Simulation summary

Hf3TiN4 (hafnium titanium nitride) (No. 166) by r²SCAN+DMFT at 600 K with no U on the anions, paramagnetic, from the conductivity under 0.5 eV -> plasma energy from the DMFT conductivity integrated up to 0.5 eV 8.00 eV